DFT results

tetragonal niobium pentafluoride (I4/m) by PET-OMat-S+D3(BJ) (machine-learned potential) => elastic constant C44 10.18 GPa, Poisson's ratio (Hill average) 0.218
tetragonal Sc2GaN3 (I4/mmm), -3.6% uniaxial strain along [001], other dimensions held by PET-OMat-S (machine-learned potential) => lowest optical phonon at the zone centre (negative if imaginary) -81.08 cm⁻¹
orthorhombic CdInAlO4 (Imma), -1.2% biaxial strain in the (001) plane by GGA-PBE => volume 12 Å³ per atom
W2MoReTe8 (Pm), at 6 GPa by PBE+D3(BJ) => lattice constant a 6.214 Å, lattice constant b 3.393 Å, lattice constant c 12.82 Å, density 10.33 g/cm³, mean distance to the nearest neighbour 2.692 Å, shortest distance from Re to its first shell of neighbours 2.655 Å
CsCNS (Pnma), -1% biaxial strain in the (001) plane by r²SCAN => computed smallest direct gap 4.635 eV
trigonal Al4TeSe2S (P3m1) by PBE+D3(BJ) => mean electron mass 0.47 electron masses
WMoAl10 (P312) by GGA-PBE => energy of formation -0.2 eV per atom
orthorhombic WMoCoB2 (Cmmm) by revPBE => density of states within about 0.2 eV of the Fermi level 0.661 states/eV per atom